Crystal  System  Method  Remark  Shift of the vacuum level by the adsorbate (relative to the adsorbate-free surface) [eV]
bare Si(100), with buckled dimers (p(2×2))  intact adsorbed SiF2, coverage 0.85 per nm²  r2SCAN on r2SCAN+rVV10 geometries  -  0.20
amorphous Si3N4 surface with 4.3 NH2 and 4.3 NH groups per nm²  intact adsorbed Hf(OMe)4, adsorbate coverage of 0.86 per nm²  r2SCAN on r2SCAN+rVV10 geometries  one small patch, and a learned potential made the glass; the surface is metastable, as it has a lower form  0.06